r²SCAN+rVV10 run on β-Si₃N₄(0001) with 6.0 NH₂/nm² and 6.0 NH/nm², band of the N-H stretch of weakly hydrogen-bonded NH bonded to two Si (2 modes per cell) at the reacting site after the step N-H* + N-Hf(NH2)3* → (N)2Hf(NH2)2* + NH3 (earlier: HfCl4 binds at N-H and loses Cl as HCl, then NH3 replaces the grafted group's Cl with NH2, releasing HCl (three times)), supercell cross-section 1.5 nm² (remark: such values missed their lab check in r2SCAN+rVV10; the product may have lower forms; rough for a hydrogen-bonded group) finished: anharmonic frequency (Morse estimate) = 3265 cm^-1
r²SCAN+rVV10 run on (101̄0) surface of AlN with one NH₂ group bonded to each outermost aluminum and one hydrogen atom to each outermost nitrogen, band of the antisymmetric N-H stretch of weakly hydrogen-bonded NH2 bonded to Al (2 modes per cell) at the reacting site after the step N-H* + N-Hf(NH2)3* → (N)2Hf(NH2)2* + NH3 (earlier: HfCl4 binds at N-H and loses Cl as HCl, then NH3 replaces the grafted group's Cl with NH2, releasing HCl (three times)), supercell cross-section 0.9 nm² (remark: the product may have lower forms; rough for a hydrogen-bonded group) finished: anharmonic frequency (Morse estimate) = 3430 cm^-1
r²SCAN+rVV10 run on α-cristobalite SiO2(101) with 4.9 single silanols per nm², band of the O-H stretch of weakly hydrogen-bonded OH bonded to Si (the higher in wavenumber of 2 such; 2 modes per cell) at the reacting site before the step O-H* + SiMe3(NC4H8) → O-SiMe2(NC4H8)* + CH4, 1.6 nm² cell (remark: such values missed their lab check in r2SCAN+rVV10; rough for a hydrogen-bonded group) finished: anharmonic frequency (Morse estimate) = 3582 cm^-1
r²SCAN+rVV10 run on OH-terminated amorphous InGaZnO₄ (6.9 OH nm⁻²), band of the O-H stretch of hydrogen-bonded OH bonded to Ga and In (one mode per cell) at the reacting site before the step O-SiH3* + H2O → O-SiH2(OH)* + H2 (earlier: SiH3(NiPr2) binds at O-H and loses NiPr2 as HNiPr2), supercell cross-section 1.2 nm² (remark: such values missed their lab check in r2SCAN+rVV10; one small patch, and a learned potential made the glass; rough for a hydrogen-bonded group) finished: anharmonic frequency (Morse estimate) = 3123 cm^-1